Calculated properties

SrZn3Al2 (P6/mmm) | r2SCAN | magnetic moment 0.00 μB per atom
monoclinic chromium diantimonide (C2/c) | r2SCAN | formation energy 0.06 eV per atom